According to DFT-r2SCAN, NaO8PuW2 in I-4 has a minimum W–O interatomic distance of 1.79 Å, a minimum Pu–O interatomic distance of 2.44 Å and a minimum Na–O interatomic distance of 2.49 Å.
At the DFT-HSE06 level, Na2Pd2S4U in C2/m shows a calculated minimum direct energy gap of 0.33 eV.